With SevenNet-0 (machine-learned potential), we obtain for tetragonal yttrium zirconium indium nitride Y<sub>2</sub>ZrInN [P4/mmm] a G<sub>H</sub> of 37.36 GPa, a Young's modulus (Voigt–Reuss–Hill average) of 98.64 GPa, a c<sub>11</sub> of 156.3 GPa, a c<sub>12</sub> of 39.52 GPa, a c<sub>13</sub> of 59.85 GPa and a c<sub>33</sub> of 205.5 GPa.

Calculations on tetragonal ordered In<sub>0.6</sub>Ga<sub>0.4</sub>N [I-4m2] with GFN1-xTB (tight binding) yield a G<sub>H</sub> of 37.04 GPa, a Young's modulus (Voigt–Reuss–Hill average) of 97.09 GPa, a c<sub>11</sub> of 142.2 GPa, a c<sub>12</sub> of 46.77 GPa, a c<sub>13</sub> of 68.41 GPa and a c<sub>33</sub> of 117.4 GPa.